First-principles data

gaseous HfCp(NMe2), name: (cyclopentadienyl)(dimethylamido)hafnium
functional: binary-encounter-Bethe (BEB) theory on G0W0 levels//ωB97X-D3(BJ)
remark: not checked against measurements; spin-contaminated
total electron ionization cross section at 50 eV: 26.9 Å²
total electron ionization cross section at 70 eV: 27.6 Å²
total electron ionization cross section at 100 eV: 26.3 Å²
total electron ionization cross section at 200 eV: 20.3 Å²
total electron ionization cross section at 500 eV: 11.7 Å²
total electron ionization cross section at 1000 eV: 7.05 Å²

ordered Hf0.5Zr0.5O2 in No. 7, H–W defect pair (H_i–W_Hf), net spin 2 μB at charge +1 and 1 μB at charge 0, in a metastable form at charge +1
functional: HISS + one-dimensional multiphonon theory with HSE06 coupling
remark: a lower electronic state was found; one vibration describes it poorly; near or past the s-wave limit, so it only shows fast capture; such values missed their lab check badly, and real capture can be far faster
electron capture cross section by direct multiphonon emission at 300 K for the defect in charge state +1: 3.3e-13 cm²

Mg_4 cluster on the clean GaAs(110) surface, lowest flat-lying form
functional: r²SCAN+rVV10
remark: the flat form isn't level
r_min(Mg-Mg) within the cluster: 2.93 Å
d_min to surface As: 2.61 Å
sum of the Bader charges of the cluster atoms: 4.34 e
cluster net spin magnetic moment from Hirshfeld analysis: 0.0 Bohr magnetons
adhesion energy from a single-point free-cluster reference at the supported geometry (positive if bound): 5.76 eV

an O vacancy with added N near the interface of orthorhombic Hf0.5Zr0.5O2(100) on amorphous SiO2, 0.7 Å into the orthorhombic Hf0.5Zr0.5O2 from interface 1
functional: r2SCAN meta-GGA
remark: one site in one model; a metastable level in HSE06; the defect moves or rebonds away from this site; includes a wider rearrangement of the stack; the same calculation in HSE06 missed its lab check
thermodynamic transition level (+3/+2) with respect to the valence band maximum of orthorhombic Hf0.5Zr0.5O2: 1.60 eV

amorphous LaAlO3, reaction La-O + HBr → La-Br + H-O of one molecule with one La-O bond, at one 2.45 Å bond picked for a low transition state, with the attacked La bonded to 7 O, and the leaving O to 1 Al and 2 La at angles of 96° and 122° to the bond
functional: r²SCAN on r²SCAN+rVV10 geometries
remark: the same calculation in r2SCAN+rVV10 missed its lab check on reaction energies; a learned potential made the glass; other bonds change too; the search is unsure in glasses with a metal; the molecule falls apart with no barrier; the attacked bond doesn't fully break; includes a lasting rearrangement of the glass
reaction energy relative to the gas-phase molecule and the pristine glass (negative = exothermic): -0.58 eV

the aqueous equilibrium [Sc(C3H3O4)(H2O)5]²⁺ ⇌ [Sc(C3H2O4)(H2O)4]⁺ + H2O + H⁺, ligand, in any protonation state: malonate
functional: PBE0-D3(BJ)/SMD//B3LYP-D4 with no outer waters and a literature proton hydration energy
remark: the same calculation in ωB97M-V/SMD missed its lab check; the method's mean absolute error on like measurements is 4.1 log units
acidity constant pK_a at 25 °C: -2.9

bare Ge(100) in the p(2×2) buckled-dimer reconstruction, Cl atom (bonded to Si; Cl-Si 2.23 Å) of intact adsorbed Si2Cl6, coverage 0.78 per nm²
functional: HSE06 ΔSCF on r²SCAN+rVV10 geometries
remark: not checked against measurements; at best metastable, as a reacted form is lower
Cl 2p3/2 core-level shift (CLS) from the line of Cl bound to Si in gas-phase Si2Cl6: -3.66 eV

NH2/NH-terminated β-Si3N4(0001) (6.0 NH2 nm⁻², 6.0 NH nm⁻²), band of the antisymmetric N-B stretch of BH2 bonded to B and N (2 modes per cell) at the reacting site after the step N-H* + B2H6 → N-B2H5* + H2, 1.5 nm² cell
functional: r²SCAN+rVV10
remark: not checked against measurements; the product may have lower forms
I_IR per cell (E ⊥ surface): 22 km/mol

V_O near the interface of m-HfO2 (001) over amorphous SiO2, 0.7 Å into the monoclinic HfO2 from interface 1
functional: HSE06 hybrid DFT
remark: one site in one model; shallow levels aren't counted; the defect moves or rebonds away from this site; its rebonding leaves an atom further out short of a bond
thermodynamically stable charge q with E_F at E_C of monoclinic HfO2: -2 e

polar orthorhombic (Pca21) HfO2 with Ba on 6.25% of the cation sites and Mo on 6.25% of the cation sites, stress-free, one quasi-random Hf28Ba2Mo2O64 cell, lowest unconstrained path found for polarization reversal in 32 formula units
functional: HSE06 on r²SCAN+rVV10 geometries
remark: the saddle is unconfirmed
computed bandgap energy (at the transition state): 3.22 eV

hydroxylated monoclinic (-111) HfO2 with surface densities of 2.3 × 10¹⁴ cm⁻² terminal OH, 2.3 × 10¹⁴ cm⁻² bridging OH and 2.3 × 10¹⁴ cm⁻² H2O, surface Hf atom (bonded to 6 O; 2.3 Å below the adsorbate-free surface's top heavy atom) beside intact adsorbed hexafluoroacetylacetone (enol), coverage 0.76 per nm²
functional: r²SCAN ΔSCF on r²SCAN+rVV10 geometries
remark: its lab check passed, but had no case like this; its calibration, in a metal, may not carry over; at best metastable, as a reacted form is lower; a bond of the surface opens; less sure for a transition metal in a compound
Hf 4f7/2 core-level binding energy (CLBE, from the surface's pre-adsorption vacuum level, aligned to one measured peak): 20.93 eV

4H-SiC in P63mc, Ca on C's site, 4H polytype, hexagonal (h) C site, charge +3, 1 unpaired electron, Ca relaxed off the site, no free-carrier scattering, 1e20 defects/cm³
functional: r²SCAN + T-matrix and Boltzmann transport
remark: this method missed its lab check on dopants that give free carriers; leaves out scattering by the defect's spin or reorientation; rough, as its electronic state depends on the k-points
mean phonon-defect scattering rate τ⁻¹ at 2 THz from the mass perturbation V_M alone: 0.075 ns⁻¹
mean phonon-defect scattering rate τ⁻¹ at 3 THz from the mass perturbation V_M alone: 0.42 ns⁻¹
mean phonon-defect scattering rate τ⁻¹ at 4 THz from the mass perturbation V_M alone: 1.5 ns⁻¹
mean phonon-defect scattering rate τ⁻¹ at 6 THz from the mass perturbation V_M alone: 13 ns⁻¹
mean phonon-defect scattering rate τ⁻¹ at 8 THz from the mass perturbation V_M alone: 70 ns⁻¹
mean phonon-defect scattering rate τ⁻¹ at 12 THz from the mass perturbation V_M alone: 29 ns⁻¹

2H-AlN, O at the N position (ON), net spin 1 μB at charge 0 and 0 μB at charge -1
functional: r2SCAN meta-GGA
remark: one charge is never the lowest (negative U); from an extrapolated curve; such values missed their lab check
Franck–Condon relaxation energy in charge state -1 after a vertical transition from charge state 0: 1.25 eV

otherwise H-covered diamond(001)-2×1, reaction NH2* → NH2(g) (desorption of a radical) at a surface C atom, a neighbouring C bears H, 1.01 nm² cell
functional: ωB97M-V//r²SCAN+rVV10
remark: not checked against measurements
reaction energy for desorption: 4.30 eV

solid Al2(C5H10N)2(Me)4 (C5H10N has SMILES [NH-]C1CCCC1), molecular crystal, space group P41212, 4 formula units per primitive cell
functional: r²SCAN+rVV10//rev-vdW-DF2
remark: the same calculation in rev-vdW-DF2 missed its lab check on differences between like compounds; melting and decomposition are ignored
log₁₀(P_sat/Pa) at 25 °C: -3.6
log₁₀(P_sat/Pa) at 100 °C: 0.7
log₁₀(P_sat/Pa) at 150 °C: 2.7
log₁₀(P_sat/Pa) at 200 °C: 4.2
solid–vapour equilibrium temperature at 1 Torr: 408 K

amorphous phase of In-Ga-Zn-O with 10:1:1 cation stoichiometry, H atom (neighbours In at 1.92 Å (which has 4 O), In at 1.97 Å (5 O); nearest O at 2.47 and 2.53 Å) at interstitial H (charge -1; as H on metal; nearest metals In at 1.9 Å, In at 2.0 Å, Zn at 2.5 Å, In at 3.0 Å and In at 3.6 Å)
functional: HSE06 on r²SCAN geometries
remark: such values missed their lab check, which had only other elements; a learned potential made the glass; usually not the lowest form at this charge
nuclear quadrupole coupling constant C_Q of ²H: 0.035 MHz
η_Q: 0.67

amorphous Ga2O3, O atom (bonded to 3 Ga; 2.57 Å from the defect) at interstitial H (charge -1; as a hydroxyl; nearest metals Ga at 2.5 Å, Ga at 2.6 Å, Ga at 2.9 Å, Ga at 3.2 Å and Ga at 3.2 Å)
functional: r2SCAN meta-GGA
remark: such values missed their lab check; a learned potential made the glass; it may ionize in a larger cell; metals trap two of the electrons
electric quadrupole coupling constant C_Q of the O-17 nucleus: 5.52 MHz
η_Q: 0.59

amorphous In2O3, In atom (neighbours O at 2.10, 2.11 and 2.19 Å; H at 1.87 and 1.91 Å; nearest metal In at 3.16 Å; 1.87 Å from the defect) at an O vacancy holding two H (charge 0; as two H on metals; the missing O was bonded to 4 In; nearest metals In at 2.1 Å, In at 2.2 Å, In at 2.4 Å, In at 2.9 Å and In at 3.9 Å)
functional: r2SCAN meta-GGA
remark: not checked against measurements; a learned potential made the glass; with the core hole its sign may differ
initial-state In 1s binding energy relative to the average for indium in the defect-free film: 0.57 eV
In 1s BE shift (initial state only, same atom, defective minus pristine): 0.21 eV

H interstitial near the amorphous Al2O3/monolayer MoS2 interface, 6.5 Å into the amorphous Al2O3 from interface 1, bonded to 1 O at charge +1, bonded to 2 Al at charge -1
functional: HSE06+D3(BJ)
remark: one site in one model; one charge is only metastable; its depth differs with its charge; this method missed its lab check
E(+1/-1) − E_v, 1L-MoS2: 2.25 eV
E_C − ε(+1/-1) for monolayer MoS2: -0.13 eV
(+1/-1) charge transition level above the a-Al2O3 VBM: 3.08 eV
depth of the (+1/-1) defect level below the conduction band edge of amorphous Al2O3: 2.36 eV

Si vacancy with 2 N in place of 2 C beside it near the interface of nitrided SiO2 on the polar faces of 4H-SiC, 3.2 Å into the 4H-SiC from interface 1, the Si face, (0001), of 4H-SiC against nitrided SiO2
functional: r2SCAN meta-GGA
remark: one site in one model; the defect moves or rebonds away from this site; its rebonding leaves an atom further out short of a bond; not checked against measurements
passivation reaction energy (negative if exothermic) exchanging atoms with N2 molecules and graphite (Fermi level at mid-gap of 4H-SiC): -6.00 eV

reaction Al(CH3CH(CH2)CH3)(iPr-amd)* → Al(CH3CH(CH2)CH3)* + iPr-amd* on Al-terminated Ni2Al3(10-11), iPr-amd: N,N'-diisopropylacetamidinate
functional: rev-vdW-DF2
Al-N bond length in the transition state (breaking bond): 2.78 Å
TS imaginary mode frequency with a frozen slab (absolute value): 54 1/cm
q_Bader(ads) at the TS: -1.31 e
zero-point energy contribution to the forward activation barrier: 0.02 eV

SiHI2 adsorbed on Ni/Si-terminated NiSi(111) precovered with 1.9 Me-amd per nm², 1.54 nm² cell, Me-amd: N,N'-dimethylacetamidinate
functional: rev-vdW-DF2
remark: this method missed its lab check on clean surfaces; the layer rearranges into a higher form than its reference, and a lower one may exist; an adsorbed state may be short-lived; the search may have missed a lower arrangement of the layer; the clean surface's cell may differ in width
E_ads − E_ads(clean surface), positive if weaker: 0.09 eV

Pt in No. 225, interstitial Ar (Ar_i), Ar takes a site of Pt and pushes that atom out, under 1 bar of Ar, if no compound forms
functional: r²SCAN+rVV10 on rescaled r²SCAN geometries
remark: not checked against measurements; run without spin, though r2SCAN would give the crystal moments; the small cell strains the interstitial, raising its energy
log10 of the argon solubility (atoms per host atom) at 100 °C: -150.9
log10 of the argon solubility (atoms per host atom) at 400 °C: -86.3
log10 of the argon solubility (atoms per host atom) at 800 °C: -56.3

reaction Al(CH3CH(CH2)CH3)3Cl* + ZrCp2Cl* → Zr(CH3CH(CH2)CH3)Cp2Cl* + Al(CH3CH(CH2)CH3)2Cl* on Al-terminated D023-ZrAl3(110)
functional: rev-vdW-DF2
remark: this method puts whole depositions too far uphill
energy change of the surface reaction, each species adsorbed on its own: 0.20 eV

amorphous Ga-Zn-O with Ga:Zn = 1:2, Zn atom (with a share of the trapped electrons; neighbours O at 1.94, 2.11 and 2.26 Å; nearest metal Zn at 2.37 Å; 3.62 Å from the defect) at interstitial H (charge -1; as a hydroxyl; nearest metals Ga at 2.3 Å, Zn at 2.4 Å, Ga at 2.6 Å, Ga at 2.7 Å and Zn at 2.8 Å)
functional: HSE06 ΔSCF on r²SCAN geometries
remark: not checked against measurements; a learned potential made the glass; it may ionize in a larger cell; metals trap two of the electrons, and in HSE06 such forms are almost never as stable as charge +1; without the cell's charged background, about 0.2 eV higher per unit of positive charge
ΔE_B(Zn 2p) with respect to the pristine-film Zn average: -0.63 eV

O dangling bond (backed by three Hf) with Cl in place of the O near the interface of amorphous HfO2 on monolayer MoS2, 2.0 Å into the amorphous HfO2 from interface 1
functional: HSE06+D3(BJ)
remark: one site in one model; shallow levels aren't counted
stable net charge for a Fermi energy anywhere between the band edges of the MoS2 monolayer: 0.00 e

amorphous phase of In-Ga-Zn-O with 3:1:2 cation stoichiometry, In atom (with a share of the trapped electrons; neighbours O at 2.13, 2.21, 2.28 and 2.43 Å; H at 2.22 Å; nearest metal In at 2.73 Å; 1.96 Å from the defect) at an O vacancy holding one H (charge -1; as H on metal; the missing O was bonded to 3 In and 1 Ga; nearest metals In at 2.0 Å, Ga at 2.1 Å, In at 2.2 Å, In at 2.2 Å and Zn at 3.3 Å)
functional: HSE06 ΔSCF on r²SCAN geometries
remark: not checked against measurements; a learned potential made the glass; it may ionize in a larger cell; metals trap two of the electrons, and in HSE06 such forms are almost never as stable as charge +1; without the cell's charged background, about 0.2 eV higher per unit of positive charge
ΔE_B(In 3d) with respect to the pristine-film In average: -0.53 eV

bare, unpassivated (001) surface of the C54 polymorph of TiSi2, Cl atom (bonded to Ti of the surface) of reacted WCl5 (split into Cl4W (on Si and Ti) and Cl (on Ti)), coverage 0.64 per nm²
functional: r²SCAN+rVV10
remark: the thin slab distorts; the surface is metastable, as it has a lower form; other products may be lower
adsorbate–surface Cl–Ti bond length: 2.26 Å
vertical distance above the highest heavy atom of the adsorbate-free surface: 2.4 Å

second intermediate in the aqueous cleavage of the Si-O bond of SiF3-OAl(OH)3⁻ (a cluster model of a silicate of Al) by water (helped by H3PO4), 3 further explicit waters, etchant at 1 mol/L, associative path; at this point: adduct
functional: B3LYP-D4/C-PCM
Si–O_LG distance (LG: leaving group): 1.705 Å

SiH3(NiPr2) adsorbed on α-cristobalite SiO2(101) with 4.9 F per nm², coverage 0.61 per nm², intact
functional: rev-vdW-DF2//r²SCAN+rVV10
remark: not checked against measurements
binding energy to the surface (negative if bound): -0.40 eV

amorphous Ga-Zn oxide (Ga:Zn = 2:1), Zn atom (bonded to 4 O; 3.10 Å from the defect) at an O vacancy (charge +2; the missing O was bonded to 2 Ga and 1 Zn; nearest metals Ga at 2.3 Å, Ga at 2.5 Å, Ga at 2.6 Å, Zn at 3.1 Å and Ga at 3.4 Å)
functional: r2SCAN meta-GGA
remark: such values missed their lab check; a learned potential made the glass
⁶⁷Zn quadrupolar coupling constant C_Q: 20.6 MHz
η_Q: 0.63

sphalerite-structure BeO:Mg (41.7 at.% of cations), stress-free, one quasi-random Be28Mg20O48 cell
functional: r²SCAN+rVV10
cell volume normalized per cation site: 17.36 Å3